DFT (r2SCAN) predicts that Cd4BeSeTe4 (I-4m2) has a lowest zone-center optical phonon frequency (negative if imaginary) of 28.70 1/cm.
DFT (r2SCAN) gives CdHgZn2Se4 (P3m1) (+2.25% shear strain between [11-20] and [1-100]) a lowest zone-center optical phonon frequency (negative if imaginary) of 20.24 1/cm.
HISS gives La2Al3Si (Pmm2) a lowest zone-center optical phonon frequency (negative if imaginary) of 109.4 1/cm.
hybrid DFT (HSE06) gives In2AlGaSbAs3 (Cm) a lowest zone-center optical phonon frequency (negative if imaginary) of 64.59 1/cm.
DFT-PBEsol predicts that Hg2Zn4TeSSe4 (C2) has a lowest zone-center optical phonon frequency (negative if imaginary) of 23.15 1/cm.
DFT-PBEsol gives Zr3C (Immm) a lowest zone-center optical phonon frequency (negative if imaginary) of 143.0 1/cm.
SevenNet-0 (machine-learned potential) gives Mn2Ge (P6_3/mmc) (+1% biaxial strain in the (0001) plane, other dimensions held) a lowest zone-center optical phonon frequency (negative if imaginary) of -97.56 1/cm.
DFT-PBEsol predicts that Pb2SnS2Te (P-3m1) (at 2 GPa) has a lowest zone-center optical phonon frequency (negative if imaginary) of 45.74 1/cm.
PET-OMat-S (machine-learned potential) gives ScNb3Zr2 (P-62m) a lowest zone-center optical phonon frequency (negative if imaginary) of -47.90 1/cm.
DFT (r2SCAN) predicts that Sc4PdNi2Cu (R-3m) (+1% biaxial strain in the (10-10) plane) has a lowest zone-center optical phonon frequency (negative if imaginary) of 71.39 1/cm.
rVV10 gives alpha-SnO (-1% uniaxial strain along [110]) a lowest zone-center optical phonon frequency (negative if imaginary) of 107.7 1/cm.
MACE-MPA-0 (machine-learned potential) gives Hf3Ir6Zn2Ga (Immm) a lowest zone-center optical phonon frequency (negative if imaginary) of 69.76 1/cm.
PET-MAD-S 1.6 (machine-learned potential) gives beta-BeO (-2% uniaxial strain along [110]) a lowest zone-center optical phonon frequency (negative if imaginary) of 175.0 1/cm.
PET-OMat-S (machine-learned potential) predicts that HgSnAs2 (I-42d) has a lowest zone-center optical phonon frequency (negative if imaginary) of 11.58 1/cm.
hybrid DFT (HSE06) gives CeFeGe3 (I4mm) a lowest zone-center optical phonon frequency (negative if imaginary) of 106.5 1/cm.
DFT (r2SCAN) predicts that wolframite-type InVO4 (P2/c) (+1.5% biaxial strain in the (100) plane) has a lowest zone-center optical phonon frequency (negative if imaginary) of 78.85 1/cm, a direction-averaged optical dielectric constant of 6.181 and a static refractive index n(0) averaged over directions of 2.486.